With PBEsol ΔSCF on r²SCAN+rVV10 geometries, we obtain for a Cl atom (in ClH7HfN3Si; bonded to Si; accepting an H bond from N) of the adsorbed product of the step Hf-N-H* + SiH2Cl2 → Hf-N-SiH2Cl* + HCl (earlier: HfCl4 binds at N-H and loses Cl as HCl, then NH3 replaces the grafted group's Cl with NH2, releasing HCl (three times)) on (0001) surface of β-Si3N4 with NH2 and NH coverages of 6.0 and 6.0 nm⁻² (surface coverage 0.67 nm⁻²) (remark: its lab check passed, but had no case like this; the product may have lower forms) a Cl 2p3/2 binding energy (referenced to the vacuum level of the adsorbate-free surface, calibrated to one measured line) of 201.06 eV.

Calculations on tetrakis(dimethylamido)hafnium adsorbed on a full inhibitor layer of (dimethylamino)dimethyl(octyl)silane (bound by SiMe2(nOct)(NMe2) → SiC12H28N* + ½ H2; 1.3 per nm²) on bare (111) face of copper (1.48 nm² periodic slab, gas held at 10 Pa) with transition-state theory on r²SCAN+rVV10 (remark: not checked against measurements; with estimated vibrations) yield a log10 of the equilibrium site occupancy (fraction of sites) by the intact molecule at 250 °C, neglecting reactions of -8.8.

With DLPNO-CCSD(T)/CBS//B3LYP-D4 plus ωB97M-V/SMD solvation with no outer waters, we obtain for the reaction [Sn(H2O)5]²⁺ + C5H7O2⁻ ⇌ [Sn(C5H7O2)(H2O)2]⁺ + 3 H2O in aqueous solution (ligand, in any protonation state: acetylacetonate) (remark: the same calculation in ωB97M-V/SMD missed its lab check; the method's mean absolute error on like measurements is 9.5 log units) a log K for binding at 25 °C of 23.1.

Calculations on the electron-induced heterolytic cleavage SiHF2 → SiHF⁺ + F⁻ in the gas phase with B2GP-PLYP-D3(BJ)//ωB97X-D3(BJ) (remark: not checked against measurements) yield a thermochemical reaction threshold ΔE(0 K) of 11.21 eV.

Calculations on the rock-salt TiN(001) / fcc Rh(111) junction (listed from the bottom up, matched at 11:16 surface cells, strained by up to 1.2%, each crystal's close-packed rows turned from the last one's by 4°) with PBEsol + Landauer transport (remark: the same calculation in r2SCAN missed its lab check on sharp joins of pure metals; an idealized interface) yield a RA of 1.56 fΩ m², a mean probability of reflection for electrons arriving from the underlying TiN of 60.0 %, an average reflection probability R for electrons incident from the upper Rh side of 79.8 % and an areal Landauer conductance of 0.4475 ×10¹⁵ S/m².

With optB86b-vdW, we obtain for a bilayer of α-In2Se3-type Ga2Se3 (fourfold side up) on α-In2Se3-type Ga2Se3 (fourfold side down) in AbBcA CaBbC stacking (sites labeled bottom to top, uppercase for anions and lowercase for cations) (remark: not checked against measurements) an E_VBM − E_vac (top side) of -4.993 eV and a CB edge position vs. top vacuum level of -4.237 eV.

With transition-state theory on rev-vdW-DF2//r²SCAN+rVV10, we obtain for the reaction O-H* + Ru(EtCp)2 → O-Ru(EtCp)* + EtCpH (Ru(EtCp)2 = bis(ethylcyclopentadienyl)ruthenium) at a full inhibitor layer of acetic acid (bound by AcOH + OH* → C2H3O2* + H2O; 4.1 per nm²), less one molecule per cell, on amorphous TiO2 surface bearing 4.1 OH groups per nm² (1.46 nm² periodic slab, gas held at 10 Pa) (remark: not checked against measurements; an unconfirmed saddle; one patch of a glass that a learned potential made; the separated products may be too high; with estimated vibrations) a log₁₀ of the net reaction rate per surface site (s⁻¹) at 150 °C, side reactions ignored of -15.3, a log₁₀ of the net reaction rate per surface site (s⁻¹) at 250 °C, side reactions ignored of -13.1 and a log₁₀ of the net reaction rate per surface site (s⁻¹) at 350 °C, side reactions ignored of -11.0.

With r²SCAN+rVV10, we obtain for one Cu atom on free-standing monolayer 1H-MoTe2 with one Mo vacancy (remark: not checked against measurements; the atom falls into the opening, which then holds it; leaving the opening costs more) a through-plane migration barrier across the sheet from the landing site of 0.00 eV.

With r²SCAN+rVV10, we obtain for the polar Pca2₁ phase of HfO2 with 3.12 cat.% Te (fully relaxed at zero stress, one Hf31TeO64 special quasirandom structure, uniform switching path that exchanges the polar and spacer layers) a V_TS per cation of 35.46 Å^3 and a calculated VBM–CBM gap (at the transition state) of 4.19 eV.

With RPBE//rev-vdW-DF2, we obtain for the reaction Al3Sc(s) + AlH3(N(CH3)3)(g) → Al4C3(s) + ScN(s) + 6 H2(g) (remark: this method missed its lab check, putting depositions too far uphill) a ΔE_rxn (electronic) of -0.95 eV, a Gibbs reaction energy at 200 °C, all gases at 1 bar each of -4.55 eV, a Gibbs reaction energy at 300 °C, all gases at 1 bar each of -5.07 eV and a Gibbs reaction energy at 400 °C, all gases at 1 bar each of -5.62 eV.

With r2SCAN, we obtain for cubic zinc-blende ZnO with 4.17% of the cations substituted by Li and 4.17% by Ga (fully relaxed Zn44Li2Ga2O48 supercell, one special quasi-random structure) (remark: not checked against measurements) a lattice parameter a of 4.545 Å.

Calculations on an isolated neutral Ne–Ca atom pair (energetically most favorable electronic state identified) with scalar-relativistic r²SCAN yield an energy gap between the two lowest electronic configurations found at 0.35 Å of 0.02 eV, an energy gap between the two lowest electronic configurations found at 0.45 Å of 0.16 eV, an energy gap between the two lowest electronic configurations found at 0.5 Å of 0.22 eV, an energy gap between the two lowest electronic configurations found at 0.7 Å of 0.80 eV, an energy gap between the two lowest electronic configurations found at 0.8 Å of 0.23 eV and an energy gap between the two lowest electronic configurations found at 0.9 Å of 0.45 eV.